When the $\mathrm{N_{O}}$ defect (12-fold site) in La$_2$O$_3$ in C2/m (under -4.5% of biaxial strain in the (11-20) plane, 1 in 15) is calculated with PBEsol, the net spin moment of the cell is 1 μB and the largest spin moment on one atom is 0.689 μB.

When the (11-20) surface of Y3C2I in P-3m1 (7.5 Å film) is calculated with HSEsol, the electron affinity is 2.12 eV.

We ran PBEsol on Ni$_2$TlS$_2$(101) in I4/mmm (7.1 Å film) and found that its mean distance to the nearest neighbour is 2.292 Å, its distance between the film's outermost nuclei is 6.205 Å and its shortest distance between two atoms is 2.084 Å.

We ran PBE on B2 NiAl(110) in Pm$\bar{3}$m (10.2 Å film) and found that its mean distance to the nearest neighbour is 2.468 Å, its distance between the film's outermost nuclei is 8.347 Å and its shortest distance between two atoms is 2.422 Å.